Computed values

CsCl-type silver fluoride, (001) biaxial strain, ε = +2%
functional: PBE
E(ε) − E(0): 2.998 meV/atom
mean in-plane normal stress in the tension-positive convention: 1.954 GPa

titanium tin sulfide (TiSnS₄), two-dimensional crystal, uniaxial Δa/a_0 = +3% at fixed transverse dimensions, with a the shortest lattice vector
functional: PBE
E(ε) − E(0): 6.324 meV/atom
σ_2D (uniaxial, tensile positive): 1.942 N/m

tantalum nitride (Ta₄N₅) (I4/m, #87), (110) biaxial strain, ε = -1%
functional: SevenNet-l3i5 (machine-learned potential)
E(ε) − E(0): 3.720 meV/atom
mean in-plane normal stress in the tension-positive convention: -5.308 GPa

ordered Zr₀.₅Ti₀.₅Si₀.₅Ge₀.₅ (Pm, #6), (001) biaxial strain, ε = +0.75%
functional: PET-OMAD-S (machine-learned potential)
E(ε) − E(0): 1.367 meV/atom
mean in-plane normal stress in the tension-positive convention: 1.743 GPa

ordered Ga₀.₈₇₅Al₀.₁₂₅N (Cm, #8), -1.5% uniaxial deformation along [010], cell otherwise fixed
functional: MACE-MPA-0+D3(BJ) (machine-learned potential)
E(ε) − E(0): 2.559 meV/atom
tension-positive uniaxial stress: -4.909 GPa

yttrium scandium aluminum nitride (YScAlN₃) (P3m1, #156), (0001) biaxial strain, ε = +1.5%
functional: PBEsol
E(ε) − E(0): 6.831 meV/atom
mean in-plane normal stress in the tension-positive convention: 6.501 GPa

TaNiAl₂ intermetallic (I-4m2, #119), under uniaxial strain of -3% in the [001] direction
functional: EAM (force field)
remark: doubtful: it relaxed to a cell whose proportions differ from the given one's by over 8%
E(ε) − E(0): 1.311 meV/atom
tension-positive uniaxial stress: -0.923 GPa

luzonite Ga3AlAs4 (P-43m), +2.4% biaxial strain in the (001) plane
functional: GFN1-xTB (tight binding)
E(ε) − E(0): 6.082 meV/atom
mean in-plane normal stress in the tension-positive convention: 1.695 GPa